Calculated properties

CaY2Te2Se2 (P2/m), at 300 K by r²SCAN+rVV10 → phonon thermal conductivity in the a direction inside one 100 nm grain 3.1 W m⁻¹ K⁻¹, b-axis lattice thermal conductivity of a single 100 nm grain 3.8 W m⁻¹ K⁻¹, c-axis κph within one 100 nm crystallite 2.1 W m⁻¹ K⁻¹
Sr2CaSe3 (P-3m1), at 600 K by r²SCAN+rVV10 → phonon thermal conductivity in the a direction inside one 100 nm grain 3.4 W m⁻¹ K⁻¹, b-axis lattice thermal conductivity of a single 100 nm grain 3.4 W m⁻¹ K⁻¹, c-axis κph within one 100 nm crystallite 3.1 W m⁻¹ K⁻¹
NaSr3SbO6 (R-3c), at 600 K by r²SCAN → phonon thermal conductivity in the a direction inside one 100 nm grain 2.0 W m⁻¹ K⁻¹, b-axis lattice thermal conductivity of a single 100 nm grain 2.0 W m⁻¹ K⁻¹, c-axis κph within one 100 nm crystallite 2.3 W m⁻¹ K⁻¹
KHo2CuSe4 (Cmcm), at 300 K by r²SCAN+rVV10 → phonon thermal conductivity in the a direction inside one 100 nm grain 2.5 W m⁻¹ K⁻¹, b-axis lattice thermal conductivity of a single 100 nm grain 1.0 W m⁻¹ K⁻¹, c-axis κph within one 100 nm crystallite 1.2 W m⁻¹ K⁻¹
AuInSe2 (P4_2/m), T = 300 K by r²SCAN+rVV10 → phonon thermal conductivity in the a direction inside one 100 nm grain 0.58 W m⁻¹ K⁻¹, b-axis lattice thermal conductivity of a single 100 nm grain 0.58 W m⁻¹ K⁻¹, c-axis κph within one 100 nm crystallite 1.6 W m⁻¹ K⁻¹
Ba4ZrSe6 (R-3c), at 600 K by r²SCAN+rVV10 → phonon thermal conductivity in the a direction inside one 100 nm grain 0.58 W m⁻¹ K⁻¹, b-axis lattice thermal conductivity of a single 100 nm grain 0.58 W m⁻¹ K⁻¹, c-axis κph within one 100 nm crystallite 0.75 W m⁻¹ K⁻¹
SrZrTeO6 (P312), at 300 K by r²SCAN → phonon thermal conductivity in the a direction inside one 100 nm grain 4.3 W m⁻¹ K⁻¹, b-axis lattice thermal conductivity of a single 100 nm grain 4.3 W m⁻¹ K⁻¹, c-axis κph within one 100 nm crystallite 2.5 W m⁻¹ K⁻¹
Si2Se (Cmcm), T = 300 K by r²SCAN+rVV10 → phonon thermal conductivity in the a direction inside one 100 nm grain 18 W m⁻¹ K⁻¹, b-axis lattice thermal conductivity of a single 100 nm grain 0.84 W m⁻¹ K⁻¹, c-axis κph within one 100 nm crystallite 17 W m⁻¹ K⁻¹
YAgTe2O8 (I-4), T = 300 K by r²SCAN → phonon thermal conductivity in the a direction inside one 100 nm grain 2.0 W m⁻¹ K⁻¹, b-axis lattice thermal conductivity of a single 100 nm grain 2.0 W m⁻¹ K⁻¹, c-axis κph within one 100 nm crystallite 1.4 W m⁻¹ K⁻¹
La3YSc4O12 (Pm), T = 600 K by r²SCAN → phonon thermal conductivity in the a direction inside one 100 nm grain 1.9 W m⁻¹ K⁻¹, b-axis lattice thermal conductivity of a single 100 nm grain 1.8 W m⁻¹ K⁻¹, c-axis κph within one 100 nm crystallite 1.7 W m⁻¹ K⁻¹
Ba3Se2S (C2/c), T = 300 K by r²SCAN+rVV10 → phonon thermal conductivity in the a direction inside one 100 nm grain 3.1 W m⁻¹ K⁻¹, b-axis lattice thermal conductivity of a single 100 nm grain 2.8 W m⁻¹ K⁻¹, c-axis κph within one 100 nm crystallite 3.2 W m⁻¹ K⁻¹
NaDyNiWO6 (P21), at 300 K by r²SCAN+U → phonon thermal conductivity in the a direction inside one 100 nm grain 2.9 W m⁻¹ K⁻¹, b-axis lattice thermal conductivity of a single 100 nm grain 3.1 W m⁻¹ K⁻¹, c-axis κph within one 100 nm crystallite 2.2 W m⁻¹ K⁻¹
MgIn2O4 (P4122), at 300 K by r²SCAN → phonon thermal conductivity in the a direction inside one 100 nm grain 5.4 W m⁻¹ K⁻¹, b-axis lattice thermal conductivity of a single 100 nm grain 5.4 W m⁻¹ K⁻¹, c-axis κph within one 100 nm crystallite 5.8 W m⁻¹ K⁻¹
BaAgCrSe3 (P2_1/m), T = 300 K by r²SCAN → phonon thermal conductivity in the a direction inside one 100 nm grain 0.59 W m⁻¹ K⁻¹, b-axis lattice thermal conductivity of a single 100 nm grain 1.2 W m⁻¹ K⁻¹, c-axis κph within one 100 nm crystallite 0.56 W m⁻¹ K⁻¹
Mg6CoMnO8 (P4/mmm), T = 600 K by r²SCAN+U → phonon thermal conductivity in the a direction inside one 100 nm grain 7.3 W m⁻¹ K⁻¹, b-axis lattice thermal conductivity of a single 100 nm grain 7.3 W m⁻¹ K⁻¹, c-axis κph within one 100 nm crystallite 6.9 W m⁻¹ K⁻¹
BaIn2(P2O7)2 (C2/c), at 300 K by r²SCAN → phonon thermal conductivity in the a direction inside one 100 nm grain 1.4 W m⁻¹ K⁻¹, b-axis lattice thermal conductivity of a single 100 nm grain 0.80 W m⁻¹ K⁻¹, c-axis κph within one 100 nm crystallite 1.2 W m⁻¹ K⁻¹
Ca2CdAs2 (Cmc2_1), T = 600 K by r²SCAN+rVV10 → phonon thermal conductivity in the a direction inside one 100 nm grain 1.1 W m⁻¹ K⁻¹, b-axis lattice thermal conductivity of a single 100 nm grain 0.69 W m⁻¹ K⁻¹, c-axis κph within one 100 nm crystallite 0.78 W m⁻¹ K⁻¹
Mn3PtO8 (R-3m), T = 300 K by r²SCAN+U+rVV10 → phonon thermal conductivity in the a direction inside one 100 nm grain 38 W m⁻¹ K⁻¹, b-axis lattice thermal conductivity of a single 100 nm grain 38 W m⁻¹ K⁻¹, c-axis κph within one 100 nm crystallite 2.2 W m⁻¹ K⁻¹
CdSnSbP (Cc), at 600 K by r²SCAN+rVV10 → phonon thermal conductivity in the a direction inside one 100 nm grain 1.5 W m⁻¹ K⁻¹, b-axis lattice thermal conductivity of a single 100 nm grain 1.5 W m⁻¹ K⁻¹, c-axis κph within one 100 nm crystallite 1.4 W m⁻¹ K⁻¹
Ba2AlSbSe5 (Cmc21), at 300 K by r²SCAN+rVV10 → phonon thermal conductivity in the a direction inside one 100 nm grain 1.4 W m⁻¹ K⁻¹, b-axis lattice thermal conductivity of a single 100 nm grain 0.37 W m⁻¹ K⁻¹, c-axis κph within one 100 nm crystallite 0.46 W m⁻¹ K⁻¹
strontium germanate (SrGeO3) (C2/c), T = 600 K by r²SCAN → phonon thermal conductivity in the a direction inside one 100 nm grain 1.1 W m⁻¹ K⁻¹, b-axis lattice thermal conductivity of a single 100 nm grain 1.0 W m⁻¹ K⁻¹, c-axis κph within one 100 nm crystallite 1.6 W m⁻¹ K⁻¹
double perovskite Sr2LuRuO6, T = 600 K by r²SCAN → phonon thermal conductivity in the a direction inside one 100 nm grain 1.7 W m⁻¹ K⁻¹, b-axis lattice thermal conductivity of a single 100 nm grain 1.6 W m⁻¹ K⁻¹, c-axis κph within one 100 nm crystallite 1.7 W m⁻¹ K⁻¹
Na4TlIn3O8 (R-3m), T = 300 K by r²SCAN → phonon thermal conductivity in the a direction inside one 100 nm grain 4.9 W m⁻¹ K⁻¹, b-axis lattice thermal conductivity of a single 100 nm grain 4.9 W m⁻¹ K⁻¹, c-axis κph within one 100 nm crystallite 2.2 W m⁻¹ K⁻¹
ruarsite (RuAsS) (P21/c), at 600 K by r²SCAN → phonon thermal conductivity in the a direction inside one 100 nm grain 9.4 W m⁻¹ K⁻¹, b-axis lattice thermal conductivity of a single 100 nm grain 8.5 W m⁻¹ K⁻¹, c-axis κph within one 100 nm crystallite 9.7 W m⁻¹ K⁻¹
La2YScO6 (P21/c), at 300 K by r²SCAN → phonon thermal conductivity in the a direction inside one 100 nm grain 2.0 W m⁻¹ K⁻¹, b-axis lattice thermal conductivity of a single 100 nm grain 1.9 W m⁻¹ K⁻¹, c-axis κph within one 100 nm crystallite 2.0 W m⁻¹ K⁻¹
Ca2GaGeN (P2_1/m), T = 300 K by r²SCAN → phonon thermal conductivity in the a direction inside one 100 nm grain 2.4 W m⁻¹ K⁻¹, b-axis lattice thermal conductivity of a single 100 nm grain 3.2 W m⁻¹ K⁻¹, c-axis κph within one 100 nm crystallite 1.3 W m⁻¹ K⁻¹
Sr2Ca3Sb4 (P21/c), at 600 K by r²SCAN+rVV10 → phonon thermal conductivity in the a direction inside one 100 nm grain 0.42 W m⁻¹ K⁻¹, b-axis lattice thermal conductivity of a single 100 nm grain 0.45 W m⁻¹ K⁻¹, c-axis κph within one 100 nm crystallite 0.43 W m⁻¹ K⁻¹
thorium nitride iodide (ThNI) (P4/nmm), T = 600 K by r²SCAN+rVV10 → phonon thermal conductivity in the a direction inside one 100 nm grain 4.7 W m⁻¹ K⁻¹, b-axis lattice thermal conductivity of a single 100 nm grain 4.7 W m⁻¹ K⁻¹, c-axis κph within one 100 nm crystallite 0.42 W m⁻¹ K⁻¹
GaPSeS3 (P1), T = 600 K by r²SCAN → phonon thermal conductivity in the a direction inside one 100 nm grain 1.6 W m⁻¹ K⁻¹, b-axis lattice thermal conductivity of a single 100 nm grain 1.7 W m⁻¹ K⁻¹, c-axis κph within one 100 nm crystallite 1.9 W m⁻¹ K⁻¹
FeSc2SnO6 (P1), at 600 K by r²SCAN+U → phonon thermal conductivity in the a direction inside one 100 nm grain 3.4 W m⁻¹ K⁻¹, b-axis lattice thermal conductivity of a single 100 nm grain 3.3 W m⁻¹ K⁻¹, c-axis κph within one 100 nm crystallite 3.2 W m⁻¹ K⁻¹
CsTmSiS4 (P2_12_12_1), T = 300 K by r²SCAN+rVV10 → phonon thermal conductivity in the a direction inside one 100 nm grain 0.85 W m⁻¹ K⁻¹, b-axis lattice thermal conductivity of a single 100 nm grain 1.3 W m⁻¹ K⁻¹, c-axis κph within one 100 nm crystallite 0.39 W m⁻¹ K⁻¹
AgCuPO4 (P21/c), at 300 K by r²SCAN → phonon thermal conductivity in the a direction inside one 100 nm grain 0.96 W m⁻¹ K⁻¹, b-axis lattice thermal conductivity of a single 100 nm grain 1.3 W m⁻¹ K⁻¹, c-axis κph within one 100 nm crystallite 1.1 W m⁻¹ K⁻¹